{"formula": "ordered YAgZr₀.₅Ti₀.₅S₄", "sg": "C2/m, #12", "xc": "MS0", "median optical transition energy [eV]": 4.046}
{"formula": "LaCuS₂", "sg": "R3̄m, #166", "xc": "GW (G0W0@r²SCAN)", "median optical transition energy [eV]": 6.396}
{"formula": "cadmium pyrotantalate", "sg": "C2/m, #12", "xc": "r²SCAN", "median optical transition energy [eV]": 8.488}
{"formula": "Sn3Pb3O8", "sg": "Pm", "xc": "r²SCAN", "median optical transition energy [eV]": 4.851, "mixing enthalpy with respect to Pbam Pb₃O₄ and Pbam Sn₃O₄ [meV atom⁻¹]": 178.8}
{"formula": "Rb₅AuO₂Te", "sg": "P4/mmm, #123", "xc": "GGA-PBEsol", "median optical transition energy [eV]": 5.451}
{"formula": "RuAl₃", "sg": "P4₂/mnm, #136", "xc": "GGA-PBEsol", "median optical transition energy [eV]": 2.711}
{"formula": "BaLuCuS₃", "sg": "Cmcm, #63", "xc": "GGA-PBEsol", "median optical transition energy [eV]": 5.248}
{"formula": "zinc orthogermanate", "sg": "I4̄2d, #122", "xc": "DD-PBE0", "median optical transition energy [eV]": 12.82}
{"formula": "HfTi₂GeO₈", "sg": "Cmmm, #65", "xc": "HSE", "median optical transition energy [eV]": 8.427}
{"formula": "ordered BiTa₀.₅Nb₀.₅O₄", "sg": "P2, #3", "xc": "GGA-PBEsol", "median optical transition energy [eV]": 5.896}
{"formula": "PdGeSe₃", "sg": "C2/m, #12", "xc": "HSE", "median optical transition energy [eV]": 4.420}
{"formula": "Ag2CdSnTeS2Se", "sg": "Cm", "xc": "HSE", "median optical transition energy [eV]": 5.529, "mixing enthalpy with respect to Cm Ag₂CdSnS₃Se and Cm Ag₂CdSnTe₃Se [meV atom⁻¹]": 15.76}